Calculated properties

DFT (r2SCAN) run on Mn2CoAl (F-43m) finished: bulk modulus B0 = 105 GPa
DFT (r2SCAN) run on L21 Co2FeGe finished: bulk modulus B0 = 212 GPa
r2SCAN+rVV10 run on SiAsS (P-1) finished: bulk modulus B0 = 24 GPa
DFT (r2SCAN) run on In2Nb3S6 (R32) finished: bulk modulus B0 = 31 GPa
DFT (r2SCAN) run on KLiZnS2 (I-4m2) finished: bulk modulus B0 = 34 GPa
DFT (r2SCAN) run on Ba6Sc2Ga4O15 (P2/c) finished: bulk modulus B0 = 103 GPa
DFT (r2SCAN) run on Li2CaSiO4 (I-42m) finished: bulk modulus B0 = 103 GPa
DFT (r2SCAN) run on SrCa(CO3)2 (Pmc21) finished: bulk modulus B0 = 71 GPa
r2SCAN+U run on V3MoO6 (R3) finished: bulk modulus B0 = 216 GPa
DFT (r2SCAN) run on La2Os (Pnma) finished: bulk modulus B0 = 58 GPa
r2SCAN+rVV10 run on ordered GeSe0.75S0.25 (P-1) finished: bulk modulus B0 = 29 GPa
DFT (r2SCAN) run on Ca3GaN (Pm-3m) finished: bulk modulus B0 = 55 GPa
DFT (r2SCAN) run on monoclinic LaTaO4 (P21/c) finished: bulk modulus B0 = 140 GPa
r2SCAN+rVV10 run on dimorphite (tetraarsenic trisulfide) (Pnma) finished: bulk modulus B0 = 11 GPa; vs expt.: bulk modulus 17 GPa (dimorphite, static compression)
DFT (r2SCAN) run on FeRh3Al4 (Im-3m) finished: bulk modulus B0 = 197 GPa
DFT (r2SCAN) run on Th2C2Sb (C2/m) finished: bulk modulus B0 = 102 GPa
r2SCAN+rVV10 run on stannite Cu2HgSiTe4 finished: bulk modulus B0 = 57 GPa
r2SCAN+rVV10 run on RbHo2Cu3S5 (Cmcm) finished: bulk modulus B0 = 65 GPa
r2SCAN+rVV10 run on SrAuP (P63/mmc) finished: bulk modulus B0 = 74 GPa
DFT (r2SCAN) run on Fe5Co24 (I-43m) finished: bulk modulus B0 = 210 GPa
DFT (r2SCAN) run on TaFeB (P-62m) finished: bulk modulus B0 = 263 GPa
r2SCAN+rVV10 run on KZrS2F (P21/m) finished: bulk modulus B0 = 36 GPa
r2SCAN+U run on FeNbO4 (C2/m) finished: bulk modulus B0 = 177 GPa
DFT (r2SCAN) run on ErTiSi (P4/nmm) finished: bulk modulus B0 = 99 GPa